Computed values

Q: What does PBE+D3(BJ) give for rhombohedral C1 Ge1 S1 Sn1 (R3m, no. 160)?
A: The density of states within about 0.2 eV of the Fermi level is 0.279 states/eV per atom and the mean Fermi velocity is 6.909 10⁵ m/s.

Task: estimate the vdW-DF-C09 result for hexagonal Nb1 S4 W1 (P-6m2, no. 187) (+1.6% biaxial (0001) strain at constant perpendicular cell length).
Answer: density of states within about 0.2 eV of the Fermi level 0.449 states/eV per atom, energy relative to the unstrained cell 8.201 meV/atom and mean in-plane stress, positive in tension 4.281 GPa

Task: estimate the optB88-vdW result for VAsBr (P3m1) (+1% uniaxial strain along [1-100]).
Answer: density of states within about 0.2 eV of the Fermi level 0.710 states/eV per atom, mean Fermi velocity 1.953 10⁵ m/s, spin polarisation near the Fermi level 32.84 % and largest spin moment on one atom 0.784 μB

Task: estimate the DFT (PBEsol) result for hexagonal Co1 Ru1 (P63/mmc, no. 194).
Answer: density of states within about 0.2 eV of the Fermi level 1.360 states/eV per atom, spin polarisation near the Fermi level -14.58 % and largest spin moment on one atom 1.124 μB

Task: estimate the rev-vdW-DF2 result for rhombohedral Ge1 Sb2 Se1 Te3 (R3m, no. 160) (under biaxial strain of -0.8% in the (0001) plane) (remark: doubtful).
Answer: density of states within about 0.2 eV of the Fermi level 0.242 states/eV per atom

Q: What does LAK give for Ta2GeSi3 (Amm2)?
A: The density of states within about 0.2 eV of the Fermi level is 0.255 states/eV per atom.

Q: What does DFT (PBE) give for fluorite-type PtSn2 (in the PtIn2 lattice)?
A: The density of states within about 0.2 eV of the Fermi level is 0.345 states/eV per atom and the mean Fermi velocity is 8.891 10⁵ m/s.

Task: estimate the r2SCAN meta-GGA result for tetragonal Al1 Co2 Nb1 (P4/mmm, no. 123).
Answer: density of states within about 0.2 eV of the Fermi level 0.689 states/eV per atom and mean Fermi velocity 4.050 10⁵ m/s